Calculated properties

According to ωB97X-D3(BJ), gaseous ZnFI (name: fluoroiodozinc) has a Zn–F interatomic distance of 1.751 Å, a Zn–I interatomic distance of 2.381 Å and a F–Zn–I angle of 180 °.
According to PBE0-D3(BJ), the gas-phase reaction CrCl4 → CrCl3 + Cl has a Cr-Cl internuclear distance to the outgoing ligand in the undissociated reactant of 2.097 Å, a cumulative Wiberg-Mayer bond order of the leaving ligand to the remaining fragment of 0.98, a relaxed force constant of the bond that breaks of 280 N/m, a Bader charge of the leaving ligand in the reactant of -0.43 e and a non-ZPE-corrected dissociation energy to fragments in their unrelaxed geometries of 260 kJ mol⁻¹.
According to optB88-vdW//rev-vdW-DF2, the reaction cyclo[CCH(O)CHCHCHCH]* + O* → cyclo[CCH(O)CCHCHCH]* + OH* on Mo(111) (remark: the same calculation in rev-vdW-DF2 missed its lab check) has a barrier height from the separately adsorbed reactants of 1.56 eV.
At the PBE0-D3(BJ) level, the gas-phase reaction YCl3(CO) → YCl3 + CO (remark: not checked against measurements) shows a BDE at 298 K of 59.2 kJ mol⁻¹ and a reaction entropy change at 298 K, 1 bar of 127 J/(mol K).
According to r2SCAN on r2SCAN+rVV10 geometries, a C atom (in C8H19MoN2; bonded to N and 3 C; one of 2 alike) of the adsorbed product of the step O-Mo(NtBu)2(NMe2)* → O-MoH(NtBu)2* + MeN=CH2 (earlier: Mo(NtBu)2(NMe2)2 binds at O-H and loses NMe2 as HNMe2) on SiO2(101) (α-cristobalite, single SiOH: 4.9 nm⁻²) (areal coverage of 0.61 per square nanometer) (remark: the product may have lower forms) has an initial-state Bader charge of C (no core hole) of 0.41 e, a final-state partial charge on C from Bader analysis, including the charge of the core hole of -0.69 e, an adsorbate's uptake of Bader electrons in response to core ionisation (overstates the charge transfer) of 0.12 and a range (max − min) of C 1s shifts over like atoms in the initial-state approximation of 0.22 eV.
At the r²SCAN level, interstitial O next to interstitial O in bixbyite In2O3 in Ia-3 (charge 0, atom: O with 1 O at 1.49 Å and 2 In at 2.09 to 2.18 Å, part of the defect) shows a ground-state partial charge on oxygen from Bader analysis of -0.68 e and a Bader charge difference Δq of O (defective minus pristine crystal) of 0.61 e.
According to PBEsol + transition-state theory with r2SCAN vibrations, the Cu vacancy on Al-terminated C2/m CuAl(110) (ideal bulk cut, most stable termination, unit cell with β = 125°) (remark: the same calculation in r2SCAN missed its lab check on pure metals' adatoms; its lowest form is Al vacancy plus Al on Cu's site; a lower path may exist; a lower form of the defect may exist; may depend on the cell's size; this ideal face wouldn't be stable in equilibrium; the path runs obliquely to this direction) has a decimal logarithm of the defect diffusivity in cm²/s for surface migration along [1-10] at 300 °C of -12.4.
At the r2SCAN+rVV10 level, a loss peak (mostly the N-H stretch of weakly hydrogen-bonded NH bonded to two Si) in the infrared difference spectrum (after less before, reacting groups only, field normal to the surface, 20 cm-1 line width) of the step N-H* + SiH3(NiPr2) → N-SiH3* + HNiPr2 on β-Si3N4(0001) (NH2: 6.0 nm⁻², NH: 6.0 nm⁻²) (cell covering 1.5 square nanometres) (remark: such values missed their lab check in r2SCAN+rVV10; the product may have lower forms) shows a band position (harmonic approximation) of 3383 cm^-1.